DFT results

Compound & Case & Method & Shortest S–Ni interatomic distance involving the solute [angstrom] & Shortest S–Al interatomic distance involving the solute [angstrom] & S solute charge from Bader analysis [e] & Voronoi volume VV of solute S [Å3] \\
\hline
S substituting for Al at the Σ5 (210)[001] symmetric tilt grain boundary in NiAl with the CsCl structure & most stable site, one solute atom per 0.73 nm² & r²SCAN & 2.22 & 2.80 & -0.80 & 12.9 \\